compound  space group  system  functional  remark  highest zone-center phonon [cm-1]
tetragonal NiCuAl2  P4/mmm  +4.5% biaxial strain in the (001) plane  PET-OMAD-S (machine-learned potential)  without LO-TO splitting  391
hexagonal Nb4TaC2N3  P-6m2  -  MACE-MPA-0 (machine-learned potential)  without LO-TO splitting  573
tetragonal ordered SnS0.5Se0.5  P4/mmm  -1.6% uniaxial strain along [100]  r2SCAN  without LO-TO splitting  94
hexagonal ordered W0.5Mo0.5STe  P-6m2  -  MACE-MPA-0+D3(BJ) (machine-learned potential)  without LO-TO splitting  404